Simulation summary

As<sub>4</sub>Mg<sub>2</sub>SiSn in I-4, #82 | SCAN | calculated E<sub>g</sub> 1.47 eV
As<sub>2</sub>PbS<sub>4</sub> in Pnma, #62, at 2 GPa | HSE06@PBE | calculated E<sub>g</sub> 1.22 eV
GeMg<sub>4</sub>O<sub>8</sub>Si in P3m1, #156, +1.6% uniaxial strain along [0001], other dimensions held | HSE06@PBE | calculated E<sub>g</sub> 5.75 eV
Al<sub>4</sub>AsP<sub>2</sub>Sb in P-42m, #111 | GW (G0W0@PBEsol) | calculated E<sub>g</sub> 1.19 eV